the gas-phase reaction Nb(NEt2)5 → NbH(NEt2)4 + EtN=CHMe was studied in transition-state theory on ωB97M-V//PBE0-D3(BJ) (remark: not checked against measurements), where its common logarithm of the unimolecular rate coefficient in the high-pressure limit (s⁻¹), 200 °C equals -2.5, its common logarithm of the unimolecular rate coefficient in the high-pressure limit (s⁻¹), 300 °C equals 0.3 and its common logarithm of the unimolecular rate coefficient in the high-pressure limit (s⁻¹), 400 °C equals 2.2.
the gas-phase ion-pair formation e⁻ + CrMe → Cr⁺ + CH3⁻ + e⁻ was studied in ωB97M-V//ωB97X-D3(BJ) (remark: not checked against measurements), where its thermochemical onset at 0 K equals 8.69 eV.
An O atom (bonded to 1 In, 1 Ga and 1 Zn; 3.32 Å from the defect) at an O vacancy holding one H (charge +1; as H on metal; the missing O was bonded to 3 In; nearest metals In at 2.0 Å, In at 2.3 Å, In at 2.5 Å, Zn at 3.6 Å and In at 3.7 Å) in a-In–Ga–Zn–O with cation ratio In:Ga:Zn = 3:1:2 was studied in r2SCAN (remark: not checked against measurements; a learned potential made the glass; without the cell's charged background, about 0.2 eV higher per unit of positive charge; with the core hole its sign may differ), where its O 1s binding energy shift in the initial-state approximation, relative to the O mean in the pristine film equals -0.23 eV and its initial-state O 1s core-level shift (CLS) from the same atom's binding energy in the pristine structure equals -0.15 eV.
The reaction Ga(acac)2* + F* + Sn(acac)2(g) → Ga(acac)3* + SnF(acac)(g) at a top Ga atom (originally bonded to 5 F) on fivefold site on the (01-12) surface of GaF3 (surface area of 2.01 nm² per cell) was studied in r²SCAN+rVV10 (remark: not checked against measurements; a state may be metastable), where its reaction energy of ligand uptake equals 0.89 eV.